Simulation summary

- H abstraction from adsorbed SiH₃OC(CH₃)(CHC(CH₃)(O)), giving SiH₂OC(CH₃)(CHC(CH₃)(O))* + H*, on Rh(100): rev-vdW-DF2 (remark: this method missed its lab check; it probably has a faster way to split; no saddle, as the path falls straight to the products; a reactant or product has no intact minimum; further bonds break past the saddle) energy of the highest point on the proposed path relative to the gas-phase reactant -1.05 eV
- reaction Sc(Me-amd)Cp2* → Sc(cyclo[CCHCHCHCH])(Me-amd)(Cp)* + H* on Al/Sc-terminated Al3Sc(111) precovered with 10.3 Sc per nm², 2.03 nm² cell, Me-amd: N,N'-dimethylacetamidinate: r²SCAN+rVV10//rev-vdW-DF2 (remark: the same calculation in rev-vdW-DF2 missed its lab check on clean surfaces' barriers; the barrier may be far too high, as the path may not begin at the reactant's lowest pose; the surface itself rearranges; the program warned about an electronic state; the barrier may be far too high, as the top wasn't joined to the reactant; no saddle, as the path falls straight to the products) energy of the highest point on the proposed path relative to the gas-phase reactant -4.03 eV
- surface step Co(CO)₃(NO)(ads) → Co(CO)₂(NO)(ads) + CO(ads) on Co/Si-terminated CoSi(100) with a preadsorbed I coverage of 4.3 nm⁻², lateral cell area: 1.17 nm²: RPBE//rev-vdW-DF2 (remark: the barrier may be far too high, as the top wasn't joined to the reactant; any barrier to entering the layer is left out; no saddle, as the path falls straight to the products) energy of the highest point on the proposed path relative to the gas-phase reactant 1.48 eV
- the reaction MoF5* → MoF4* + F* on Si-terminated tetragonal MoSi2(112) precovered with 19.4 Mo per nm², 1.24 nm² cell: rev-vdW-DF2 (remark: this method missed its lab check on clean surfaces' barriers; the surface itself rearranges; the barrier may be far too high, as the top wasn't joined to the reactant; no saddle, as the path falls straight to the products; further bonds break past the saddle) energy of the highest point on the proposed path relative to the gas-phase reactant -5.56 eV
- AlCl₃(ads) → AlCl₂(ads) + Cl(ads) on Al-terminated Al₃Ta(110), CH₃-precovered at 8.6 nm⁻², lateral cell area: 1.4 nm²: RPBE//rev-vdW-DF2 (remark: the layer has a lower arrangement that the search missed; any barrier to entering the layer is left out; no saddle was found on the path) energy of the highest point on the proposed path relative to the gas-phase reactant 3.03 eV
- the reaction MoO2I2* → MoO2I* + I* on Mo(110) precovered with 10.7 Si per nm², 1.12 nm² cell: r²SCAN+rVV10//rev-vdW-DF2 (remark: the same calculation in rev-vdW-DF2 missed its lab check on clean surfaces' barriers; no saddle, and the path may rise further; a reactant or product has no intact minimum) energy of the highest point on the proposed path relative to the gas-phase reactant -3.91 eV
- the reaction SiH3N(CH3)2* → SiH2N(CH3)2* + H* on Si-terminated TaSi2(10-12) precovered with 3.9 N(CH3)2 per nm², 1.53 nm² cell: optB88-vdW//rev-vdW-DF2 (remark: the same calculation in rev-vdW-DF2 missed its lab check on clean surfaces' barriers; the layer rearranges into a higher form than its reference, and a lower one may exist; any barrier to entering the layer is left out; no saddle, as the path falls straight to the products) energy of the highest point on the proposed path relative to the gas-phase reactant -0.31 eV
- HBr* → Br* + H* on Hf/N-terminated HfN(100): RPBE//rev-vdW-DF2 (remark: probably too high; no saddle, as the path falls straight to the products; a reactant or product has no intact minimum) energy of the highest point on the proposed path relative to the gas-phase reactant -0.06 eV
- the reaction SiH2I2* → SiH2I* + I* on Si-terminated C54-TiSi2(111) precovered with 10.3 Cl per nm², 1.36 nm² cell: RPBE//rev-vdW-DF2 (remark: the layer has a lower arrangement that the search missed; the barrier may be too high, as the path starts above the reactants' lowest state; the surface itself rearranges; counts from the reactant's rearranged layer; the top may be too high, as its layer is in a higher form than the reactant's; may include a further rebuilding of the surface; no saddle was found on the path) energy of the highest point on the proposed path relative to the gas-phase reactant 3.39 eV
- H transfer to the surface (SiH₂Cl₂* → SiHCl₂* + H*) on the Si-terminated NbSi₂(101̄2) slab with a preadsorbed Cl layer of 9.1 atoms nm⁻², lateral cell area: 1.53 nm²: RPBE//rev-vdW-DF2 (remark: the layer has a lower arrangement that the search missed; the surface itself rearranges; counts from the reactant's rearranged layer; the top may be too high, as its layer is in a higher form than the reactant's; the search may have missed a lower arrangement of the layer; may include a further rebuilding of the surface; the barrier may be far too high, as the top wasn't joined to the reactant; any barrier to entering the layer is left out; no saddle, as the path falls straight to the products) energy of the highest point on the proposed path relative to the gas-phase reactant 2.44 eV
- SiHF₃(ads) → SiF₃(ads) + H(ads) on the Ir(100) surface: optB88-vdW//rev-vdW-DF2 (remark: the same calculation in rev-vdW-DF2 missed its lab check; it probably has a faster way to split; no saddle was found on the path; a reactant or product has no intact minimum) energy of the highest point on the proposed path relative to the gas-phase reactant -0.27 eV
- O₃* → O₂* + O* on Ru(101̄5) precovered with 8.9 O/nm², lateral cell area: 1.35 nm²: r²SCAN+rVV10//rev-vdW-DF2 (remark: the same calculation in rev-vdW-DF2 missed its lab check on clean surfaces' barriers; the layer rearranges into a higher form than its reference, and a lower one may exist; the search may have missed a lower arrangement of the layer; the barrier may be far too high, as the top wasn't joined to the reactant; any barrier to entering the layer is left out; no saddle, as the path falls straight to the products) energy of the highest point on the proposed path relative to the gas-phase reactant -2.49 eV
- the reaction Si3H8* → SiH3SiH2* + SiH3* on Si-terminated tetragonal WSi2(112) precovered with 18.5 W per nm², 1.24 nm² cell: rev-vdW-DF2 (remark: this method missed its lab check on clean surfaces' barriers; the layer is metastable; no saddle, as the path falls straight to the products; a reactant or product has no intact minimum; further bonds break past the saddle) energy of the highest point on the proposed path relative to the gas-phase reactant -6.79 eV
- the reaction Ru(acac)3* → Ru(acac)2* + acac* on Al-terminated RuAl(100) precovered with 1.9 CH3CH(CH2)CH3 per nm², 1.61 nm² cell, acac: acetylacetonate: RPBE//rev-vdW-DF2 (remark: a lower path may have been missed; any barrier to entering the layer is left out; no saddle, and the path may rise further) energy of the highest point on the proposed path relative to the gas-phase reactant 0.52 eV
- reaction AlH3(N(CH3)3)* → AlH3* + N(CH3)3* on Al-terminated θ-CuAl2(001) precovered with 6.2 I per nm², lateral cell area: 1.46 nm²: RPBE//rev-vdW-DF2 (remark: the surface itself rearranges; any barrier to entering the layer is left out; no saddle, and the path may rise further) energy of the highest point on the proposed path relative to the gas-phase reactant 0.86 eV